First-principles data

compound, case, method, remark, "infrared intensity (per cell, field normal to the surface) [km/mol]"
"hydroxylated α-cristobalite SiO₂(101) (single silanols, 4.9 OH/nm²)", "band of the Si-O stretch of OH bonded to Hf and Si (one mode per cell) at the reacting site after the step O-Hf(OMe)3* → O-HfH(OMe)2* + H2C=O (earlier: Hf(OMe)4 monomer binds at O-H and loses OMe as MeOH), 1.6 nm² cell", r²SCAN+rVV10, not checked against measurements; the product may have lower forms, 63